Simulation summary

Task: estimate the CCSD(T)//ωB97X-D3(BJ) result for the gas-phase proton-transfer reaction WO(CH3O)F3 + CH3OH → WO(CH3O)2F2 + HF (remark: the same calculation in ωB97M-V missed its lab check on activation energies; the saddle lies below the separated products; its basis overbinds saddles with such heavy atoms, so the barrier is probably too low).
Answer: ΔH‡ (298 K, singlet path, vs. separated reactants) -17.2 kJ mol⁻¹